Calculated properties

Crystal, Space group, Case, Functional, Ionization energy [eV]
SrPt2S4, P21/m, "(010) surface, ending in half a plane of PtS2 over SrPtS2, from the bulk band edges", r2SCAN, 5.86
silver fluoride Ag₂F₅, P1̄, "(11̄0) slab, top layer F, then F and Ag₂F₂, from the bulk band edges", r2SCAN, 8.14
C12H10Eu2O16, P-1, "(1-10) surface, ending in H over half a plane of O and H, from the bulk band edges", r2SCAN+rVV10, 7.03
CuIrSiS₄(110) slab, Imma, "top layer a half layer of Cu, then 2 S, from the bulk band edges", HSE06, 6.11